First-principles data

According to HSE06, with the vacuum from r²SCAN+rVV10, a (010) slab of KAsO2 (potassium arsenite) (Pbcm) has an E_vac − E_VBM (HSE06) of 6.86 eV and a HSE06 electron affinity of 1.84 eV.
At the HSE06, with the vacuum from r²SCAN+rVV10 level, the wurtzite gallium(III) phosphide (10-10) surface shows an E_vac − E_VBM (HSE06) of 5.60 eV and a HSE06 electron affinity of 3.41 eV. When GaP (F-43m) is measured, the ionisation energy is 6.05 eV. When GaP (cubic, F-43m) is measured, the electron affinity is 4 eV.
At the HSE06, with the vacuum from r²SCAN+rVV10 level, the (100) surface of PbVO3Cl (Pnma) shows an E_vac − E_VBM (HSE06) of 6.87 eV and an EA (HSE06, most stable surface) of 3.70 eV.
According to HSE06, with the vacuum from r²SCAN+rVV10, the Ga2HgS3Se (201) surface (P1) has an E_vac − E_VBM (HSE06) of 7.18 eV and a HSE06 electron affinity of 4.67 eV.
At the HSE06, with the vacuum from r²SCAN+rVV10 level, the ordered CuAlSe0.5S1.5 (100) surface (Pm) shows an E_vac − E_VBM (HSE06) of 5.75 eV and an EA (HSE06, most stable surface) of 2.98 eV.
According to HSE06, with the vacuum from r²SCAN+rVV10, the (100) surface of HfZrTe2O8 (P21) has an E_vac − E_VBM (HSE06) of 5.62 eV and an EA (HSE06, most stable surface) of 0.86 eV.
At the HSE06, with the vacuum from r²SCAN+rVV10 level, the delafossite cuprous aluminate (01-12) surface (R-3m) shows an E_vac − E_VBM (HSE06) of 5.75 eV and a HSE06 electron affinity of 2.23 eV.
At the HSE06, with the vacuum from r²SCAN+rVV10 level, the ordered ZnHf0.5Ti0.5N2 (010) surface (Pm) shows an E_vac − E_VBM (HSE06) of 4.63 eV and an EA (HSE06, most stable surface) of 1.99 eV.
At the HSE06, with the vacuum from r²SCAN+rVV10 level, the stannite Cu2SiTe4Zn (001) surface (I-42m) (against: TiO2) shows an E_vac − E_VBM (HSE06) of 4.77 eV and a HSE06 electron affinity of 3.74 eV.
At the HSE06, with the vacuum from r²SCAN+rVV10 level, the S4SnZr (001) surface (P2/m) shows an E_vac − E_VBM (HSE06) of 6.92 eV and an EA (HSE06, most stable surface) of 6.33 eV.
According to HSE06, with the vacuum from r²SCAN+rVV10, a (001) slab of YOBr (yttrium oxybromide) (P4/nmm) has an E_vac − E_VBM (HSE06) of 7.75 eV and an EA (HSE06, most stable surface) of 2.15 eV.
According to HSE06, with the vacuum from r²SCAN+rVV10, the (100) surface of TaOI2 (C2/m) has an E_vac − E_VBM (HSE06) of 5.45 eV and an EA (HSE06, most stable surface) of 3.78 eV.
According to HSE06, with the vacuum from r²SCAN+rVV10, the (100) surface of Tl3PS4 (I-43m) has an E_vac − E_VBM (HSE06) of 6.20 eV and an EA (HSE06, most stable surface) of 3.76 eV.
At the HSE06, with the vacuum from r²SCAN+rVV10 level, the ordered BeTe0.5Se0.5 (112) surface (P-4m2) shows an E_vac − E_VBM (HSE06) of 5.77 eV and an EA (HSE06, most stable surface) of 3.28 eV.
According to HSE06, with the vacuum from r²SCAN+rVV10, the Li3S4Ta (001) surface (I-42m) has an E_vac − E_VBM (HSE06) of 7.29 eV and an EA (HSE06, most stable surface) of 4.11 eV.
At the HSE06, with the vacuum from r²SCAN+rVV10 level, the (01-12) surface of ZnNiF6 (R-3) shows an E_vac − E_VBM (HSE06) of 11.62 eV and a HSE06 electron affinity of 7.91 eV.
At the HSE06, with the vacuum from r²SCAN level, the AlO2Tl (0001) surface (R32) shows an E_vac − E_VBM (HSE06) of 5.47 eV and a HSE06 electron affinity of 2.07 eV.
According to HSE06, with the vacuum from r²SCAN+rVV10, the Cu2O4SiTl2 (100) surface (C2/c) has an E_vac − E_VBM (HSE06) of 5.00 eV and an EA (HSE06, most stable surface) of 2.23 eV.
At the HSE06, with the vacuum from r²SCAN level, the Al2LaLuO6 (11-20) surface (R3) (against: SiC) shows an E_vac − E_VBM (HSE06) of 7.55 eV and a HSE06 electron affinity of 0.79 eV.
According to HSE06, with the vacuum from r²SCAN+rVV10, the (110) surface of chalcopyrite ZnSiAs2 (I-42d) has an E_vac − E_VBM (HSE06) of 5.39 eV and an EA (HSE06, most stable surface) of 3.64 eV.
According to HSE06, with the vacuum from r²SCAN+rVV10, a (010) slab of NbOF3 (niobium oxytrifluoride) (Imm2) has an E_vac − E_VBM (HSE06) of 11.00 eV and an EA (HSE06, most stable surface) of 5.54 eV.
At the HSE06, with the vacuum from r²SCAN+rVV10 level, the AsClO3Pb (0001) surface (R-3) shows an E_vac − E_VBM (HSE06) of 8.01 eV and an EA (HSE06, most stable surface) of 3.68 eV.
At the HSE06, with the vacuum from r²SCAN level, the (001) surface of MgHgGeS4 (I-4) shows an E_vac − E_VBM (HSE06) of 7.50 eV and a HSE06 electron affinity of 4.85 eV.
According to HSE06, with the vacuum from r²SCAN+rVV10, the (001) surface of TlAl2PS2 (P-4m2) has an E_vac − E_VBM (HSE06) of 4.46 eV and an EA (HSE06, most stable surface) of 2.18 eV.
At the HSE06, with the vacuum from r²SCAN level, the Ga2N4ZnZr (11-20) surface (P3m1) shows an E_vac − E_VBM (HSE06) of 5.53 eV and a HSE06 electron affinity of 2.60 eV.
At the HSE06, with the vacuum from r²SCAN+rVV10 level, the Cl6InLiTl2 (112) surface (I4/m) (against: GaAs) shows an E_vac − E_VBM (HSE06) of 8.04 eV and a HSE06 electron affinity of 3.84 eV.
At the HSE06, with the vacuum from r²SCAN+rVV10 level, the BeGaPTe (11-20) surface (P3m1) shows an E_vac − E_VBM (HSE06) of 5.43 eV and a HSE06 electron affinity of 3.54 eV.
According to HSE06, with the vacuum from r²SCAN+rVV10, the β-zirconium nitride chloride (0001) surface has an E_vac − E_VBM (HSE06) of 7.26 eV and a HSE06 electron affinity of 4.52 eV.
According to HSE06, with the vacuum from r²SCAN+rVV10, the Br6Sn2Sr (201) surface (C2/m) has an E_vac − E_VBM (HSE06) of 7.18 eV and a HSE06 electron affinity of 3.70 eV.
According to HSE06, with the vacuum from r²SCAN+rVV10, a (001) slab of ThNCl (thorium nitride chloride) (P4/nmm) has an E_vac − E_VBM (HSE06) of 6.43 eV and an EA (HSE06, most stable surface) of 2.86 eV.
According to HSE06, with the vacuum from r²SCAN+rVV10, a (001) slab of UO2(O2) (uranium peroxide) (I4/mmm) has an E_vac − E_VBM (HSE06) of 8.98 eV and a HSE06 electron affinity of 7.18 eV.
At the HSE06, with the vacuum from r²SCAN+rVV10 level, a (110) slab of seligmannite (AsCuPbS3) shows an E_vac − E_VBM (HSE06) of 5.65 eV and an EA (HSE06, most stable surface) of 3.97 eV.